vacant Ga site near the interface of Al<sub>2</sub>O<sub>3</sub> on a GaAs(001) substrate with Ga termination, 3.2 Å into the GaAs from interface 1, the upper cation-terminated (001) face of GaAs against Al2O3, at a site bonded to 4 As / HSE06 (remark: one site in one model; a metastable level; not converged with the cell's size; this method missed its lab check) / vertical transition level relative to the valence band maximum of GaAs, q = -2 → -3 1.02 eV / E(q = -3, geometry of q = -2) − E(q = -3, relaxed geometry) 0.28 eV / vertical transition level relative to the valence band maximum of GaAs, q = -3 → -2 0.56 eV / E(q = -2, geometry of q = -3) − E(q = -2, relaxed geometry) 0.18 eV / ΔQ between the relaxed geometries of charge states -2 and -3 3.8 amu^½ Å
P-vacancy defect near the interface of a pseudomorphically strained In<sub>0.5</sub>Ga<sub>0.5</sub>P epilayer on GaAs(001), 6.3 Å into the In0.5Ga0.5P from interface 1, at a site bonded to 2 Ga + 2 In / HSE06 (remark: one site in one model; a metastable level; this method missed its lab check; includes rebonding) / vertical transition level relative to the valence band maximum of GaAs, q = 0 → -1 1.36 eV / E(q = -1, geometry of q = 0) − E(q = -1, relaxed geometry) 0.53 eV / vertical transition level relative to the valence band maximum of GaAs, q = -1 → 0 0.19 eV / E(q = 0, geometry of q = -1) − E(q = 0, relaxed geometry) 0.64 eV / ΔQ between the relaxed geometries of charge states 0 and -1 11.0 amu^½ Å
arsenic vacancy near the HfO<sub>2</sub>/GaAs(110) interface, 5.0 Å into the GaAs from interface 1, the upper (110) face of GaAs against HfO2, at a site bonded to 4 Ga / HSE06 (remark: one site in one model; a metastable level; this method missed its lab check; includes rebonding) / vertical transition level relative to the valence band maximum of GaAs, q = 0 → -1 1.24 eV / E(q = -1, geometry of q = 0) − E(q = -1, relaxed geometry) 0.53 eV / vertical transition level relative to the valence band maximum of GaAs, q = -1 → 0 -0.01 eV / E(q = 0, geometry of q = -1) − E(q = 0, relaxed geometry) 0.72 eV / ΔQ between the relaxed geometries of charge states 0 and -1 12.8 amu^½ Å
single arsenic vacancy near the interface of fully strained Al<sub>0.25</sub>Ga<sub>0.75</sub>As on (001)-oriented GaAs, 9.2 Å into the GaAs from interface 1, at a site bonded to 4 Ga / HSE06 (remark: one site in one model; a metastable level; this method missed its lab check) / vertical transition level relative to the valence band maximum of GaAs, q = +1 → 0 1.15 eV / E(q = 0, geometry of q = +1) − E(q = 0, relaxed geometry) 0.40 eV / vertical transition level relative to the valence band maximum of GaAs, q = 0 → +1 0.36 eV / E(q = +1, geometry of q = 0) − E(q = +1, relaxed geometry) 0.39 eV / ΔQ between the relaxed geometries of charge states +1 and 0 6.5 amu^½ Å